Crystal  Space group  Method  Electron mean free path at 300 K [nm]
ZnAuLi2  F-43m, #216  phonons alone in PBEsol, at 300 K  10.2